Simulation summary

DFT (r2SCAN) run on Li3Ba3CaLuHfO9 (C2221, no. 20) finished: magnetization M = 0.00 Bohr magnetons per atom
DFT (r2SCAN) run on RbTa3Mo6Si18N36 (P-6m2, no. 187) finished: density = 4.42 g/cm³, ΔE vs. competing phases = 12 meV/atom, cohesive energy per atom = 6.06 eV per atom, density of states at the Fermi energy = 0.12 per eV per atom
DFT (r2SCAN) run on Nb3Pb2N (I4/mmm, no. 139) finished: density = 9.46 g/cm³, cohesive energy per atom = 5.28 eV per atom, density of states at the Fermi energy = 0.494 per eV per atom
HSE06+D3 run on BiSbSeS2 (Pnma, no. 62) finished: magnetization M = 0.00 Bohr magnetons per atom
rev-vdW-DF2 run on Te2Se (P63mc, no. 186) finished: V/N = 30.0 Å³ per atom
DFT (r2SCAN) run on RaMg2Sb2 (P-3m1, no. 164) finished: K0 = 38 GPa
r2SCAN+U+rVV10 run on W3Mo2O15 (R3c, no. 161) finished: modulus of rigidity = 33 GPa, Young's modulus = 81 GPa
DFT (r2SCAN) run on SrWN2 (P63/mmc, no. 194), (10-13) face finished: surface energy per unit area = 1.21 J/m2
DFT (r2SCAN) run on Sc2MnRh (Fm-3m) finished: density = 5.71 g/cm³, ΔE vs. competing phases = 88 meV/atom, cohesive energy per atom = 4.68 eV per atom, density of states at the Fermi energy = 0.58 per eV per atom
r2SCAN+rVV10 run on Ga2Al3Sb5 (Imm2, no. 44), (152) face finished: surface energy per unit area = 0.74 J/m2
hybrid DFT (HSE06) run on Ba2GaNbO6 (P63/mmc, no. 194) finished: calculated direct band gap = 3.41 eV, calculated band-gap energy (incl. SOC) = 3.36 eV
DFT (PBEsol) run on Th6Zr21C26 (Fm-3m) finished: modulus of rigidity = 135 GPa, Young's modulus = 328 GPa
hybrid DFT (HSE06) run on B2O3 (I-43d) finished: calculated direct band gap = 7.51 eV
hybrid DFT (HSE06) run on Na12Nb4O15(O2) (P1, no. 1) finished: calculated band-gap energy (incl. SOC) = 4.90 eV, ΔE vs. competing phases = 37 meV/atom
hybrid DFT (HSE06) run on dolomite-type MgSn(BO3)2 finished: calculated energy band gap = 5.91 eV
DFT (r2SCAN) run on AlNb3O6 (P6322), (11-22) surface finished: surface energy per unit area = 1.83 J/m2
DFT (r2SCAN) run on Mg12C15H16Cl24 (P3, no. 143) finished: V/N = 16.6 Å³ per atom
DFT (r2SCAN) run on Ba2Ti2Si3O12 (P213, no. 198) finished: flatness of the minimum-surface-energy crystal shape = 1, elongation of the equilibrium crystal shape = 1, sphericity of the equilibrium crystal shape = 0.95
DFT (r2SCAN) run on Hf5C4S2 (P-3m1, no. 164) finished: magnetization M = 0.00 Bohr magnetons per atom
DFT (r2SCAN) run on Hf3TaGaC3 (R3m, no. 160) finished: calculated energy band gap = 0.00 eV
DFT (r2SCAN) run on Mg3Be6Ga8Al2N16 (P-3m1, no. 164) finished: K0 = 177 GPa
r2SCAN+rVV10 run on TbCuS2 (P21/c) finished: K0 = 92 GPa
HSE06 with spin-orbit coupling where it matters, averaged at 300 K, over all directions run on CaBePH (P3m1) finished: avg. mh* at the HSE06 level = 0.46 m₀
hybrid DFT (HSE06) run on LaYTiO5 (Pnma, no. 62) finished: E_f = -3.56 eV per atom